crystal; space group; system; method; remark; mean Fermi velocity [10⁵ m/s]
B2 IrAl; Pm-3m; +0.75% uniaxial strain along [001]; LDA; doubtful; 3.941